{"formula": "Lu2BaF8", "sg": "C2/m", "xc": "r2SCAN shifted to the HSE06 gap", "n_∞": 1.56, "high-frequency dielectric constant": 2.44, "refractive index at a wavelength of 589 nm": 1.57, "long-wavelength birefringence": 0.015, "Δn at 589 nm": 0.016, "Abbe number (ν_d)": 110}
{"formula": "Sr14Nb6O29", "sg": "P1", "xc": "r2SCAN shifted to the HSE06 gap", "n_∞": 1.92, "high-frequency dielectric constant": 3.69, "refractive index at a wavelength of 589 nm": 1.96, "long-wavelength birefringence": 0.017, "Δn at 589 nm": 0.019, "Abbe number (ν_d)": 34}